[r²SCAN+rVV10] Fm-3m PbSe(100) on P42/m PdS(001): separation work = 0.968 J/m^2, shortest nearest-neighbor distance across the interface = 2.41 angstrom, potential step due to the interface dipole = -0.985 eV